Ti4Zr4BiSb3 [Amm2] by r2SCAN meta-GGA => mean Sb–neighbor distance (9 nearest neighbors) 2.954 angstrom